- Ti6Ru2Zn3Cd in I4mm: MACE-MPA-0 (machine-learned potential) incompressibility 129 GPa
- ordered Mg0.5Zn0.5La in Fm-3m: HSE06 incompressibility 39 GPa
- strontium nitride fluoride (Sr2NF) in R-3m: PBEsol incompressibility 60 GPa
- KSrNb2O6 in P4/mmm: SevenNet-0 (machine-learned potential) incompressibility 170 GPa
- TiSi6C7 in R3m: PBEsol incompressibility 212 GPa
- MgPb2S2Se in Immm: PBEsol incompressibility 61 GPa
- CuHg2BS4 in I-4: r²SCAN incompressibility 81 GPa
- ordered In0.5Ga0.5S in Cm: rev-vdW-DF2 incompressibility 33 GPa
- InAsS4 in I-4: LDA incompressibility 27 GPa
- BaZn2Ni in R-3m: MACE-MPA-0 (machine-learned potential) incompressibility 47 GPa
- Pb5C4Ge in I-4m2: PET-MAD-S 1.6 (machine-learned potential) incompressibility 68 GPa
- VMoGe4 in C2/m: PET-OMAD-S (machine-learned potential) incompressibility 154 GPa
- Ta2W5 in R-3m: PET-OMAD-S (machine-learned potential) incompressibility 260 GPa
- AgAlTe2 in Pmn21: PBEsol incompressibility 45 GPa
- FeCo2Al4 in I4/mmm: PBEsol incompressibility 161 GPa
- LuTiAl6 in P-6m2: PBEsol incompressibility 95 GPa
- SnSiS2Se2 in C2: PBEsol incompressibility 18 GPa
- Lu6In2O in Fm-3m: PET-OMAD-S (machine-learned potential) incompressibility 71 GPa
- Cd6Te4SSe in Cm: SevenNet-0 (machine-learned potential) incompressibility 37 GPa
- chalcopyrite MgSiSb2: r²SCAN incompressibility 49 GPa
- Ti6AuAs2 in P-62m: PBEsol incompressibility 148 GPa
- RbAu3Te2 in P-3m1: HSE06 incompressibility 8 GPa
- Nb3Ru4Cu in I4/mmm: SevenNet-0 (machine-learned potential) incompressibility 208 GPa
- TiVI6 in P-31m: rVV10 (remark: not the ground state) incompressibility 15 GPa